DFT results

We ran r²SCAN+SOC on a (010) slab of ScLaC (No. 59) (18.3 Å film) and found that its work function φ is 2.66 eV.

When the (10-10) surface of LuIrAl (P-62m) (17.9 Å film) is calculated with vdW-DF-C09, the work function φ is 2.96 eV.

When the (010) surface of Al2B3As3Sb2 (Imm2) (7.5 Å film) is calculated with r²SCAN+D3(BJ) (remark: doubtful: the cells may differ in a second way, such as a distortion that only some of them made, so their differences needn't come from the stated change), the work function φ is 4.44 eV.

We ran HSE06 on a (100) slab of SnTiZr (No. 139) (5.9 Å film) (remark: doubtful) and found that its work function φ is 4.05 eV.

When a (101) slab of Zn₄Rh₅Si (No. 123) (8.7 Å film) is calculated with HISS, the work function φ is 3.97 eV.

When a (001) slab of SnV (No. 139) (7.4 Å film) is calculated with HSE06, the work function φ is 4.51 eV.

We ran mTASK on a (110) slab of CuMoTiHf (No. 99) (6.9 Å film) and found that its work function φ is 3.77 eV.

We ran LDA on a (111) thin film of Pt₃Co (about 11 Å thick, with Fe for the outermost Co) and found that its work function φ is 5.62 eV.

When a (111) slab of Sn₂Ti₆O (No. 225) (4.8 Å film) is calculated with HSE06, the work function φ is 4.64 eV.

We ran optB88-vdW on the (110) surface of ScZrRuIr (F-43m) (9.1 Å film) and found that its work function φ is 4.42 eV.

We ran r2SCAN on a (101̄0) slab of Ga₂Ni₃Mn (No. 164) (10.5 Å film) and found that its work function φ is 4.72 eV.

When a (112̄0) slab of ordered Ta₀.₅Nb₀.₅W₂ (No. 164) (6.8 Å film) is calculated with PBEsol, the work function φ is 4.77 eV.

When a (0001) slab of Rh₂Cr (No. 194) (19.1 Å film) is calculated with SCAN+rVV10, the work function φ is 4.58 eV.

We ran PBEsol on a (0001) thin film of Mo₂VTi₂ (about 14 Å thick (on the ordered crystal's own axes)) and found that its work function φ is 3.60 eV.

When a 2D slab of SnMo₂WS₈ (No. 6) (2 layers) is calculated with rev-vdW-DF2, the work function φ is 5.76 eV.

We ran PBEsol on a (010) slab of In₅ZnLa₆ (No. 65) (16.4 Å film) (remark: doubtful: the cells may differ in a second way, such as a distortion that only some of them made, so their differences needn't come from the stated change) and found that its work function φ is 3.07 eV.